First-principles data

Hf4NbIrBi2 in I4/mcm; r2SCAN+rVV10; magnetic moment per atom: 0.0 μ_B/atom
NaLiSn$_{2}$Te$_{3}$ in R3m, rhombohedral; HSEsol; magnetic moment per atom: 0.0 μ_B/atom
Sc2GeSe in R-3m; r²SCAN; magnetic moment per atom: 0.0 μ_B/atom
HfW$_{2}$O$_{8}$ in C2/c, monoclinic; r²SCAN; magnetic moment per atom: 0.0 μ_B/atom
PdSeS in P2$_{1}$2$_{1}$2$_{1}$, orthorhombic; r2SCAN+rVV10; magnetic moment per atom: 0.0 μ_B/atom
Sr3CaB8O16 in Pba2; r²SCAN; magnetic moment per atom: 0.0 μ_B/atom
InGaAsP in I2$_{1}$2$_{1}$2$_{1}$, orthorhombic; r²SCAN; magnetic moment per atom: 0.0 μ_B/atom
Th$_{2}$P$_{3}$S in Pmma, orthorhombic; optB86b-vdW; magnetic moment per atom: 0.0 μ_B/atom
NdTeF in P4/nmm, tetragonal; HSE (remark: 4f moments left out); magnetic moment per atom: 0.0 μ_B/atom
HfOBr2 in Immm; vdW-DF-cx; magnetic moment per atom: 0.0 μ_B/atom
Sm3Ni6Sb5 in P-6; r2SCAN+rVV10 (remark: 4f moments left out); magnetic moment per atom: 0.0 μ_B/atom
Pr$_{2}$Co$_{3}$Al$_{9}$ in Cmcm, orthorhombic; r²SCAN (remark: 4f moments left out); magnetic moment per atom: 0.0 μ_B/atom